Simulation summary

GaAl5N6 (R3), neutral Al vacancy (site 3 of 3), 48-atom cell, from the pure elements / PET-OMat-S (machine-learned potential) / formation energy 9.41 eV